Simulation summary

With HSE06, we obtain for Mg2PbSnTe4 (Pmm2) a calculated electronic band gap of 0.73 eV. Calculations on BaPtAl3 (No. 107) (keeping the BaPtSi3 lattice) with r²SCAN+SOC yield an electronic density of states near the Fermi level (within about 0.2 eV) of 0.542 states/eV per atom.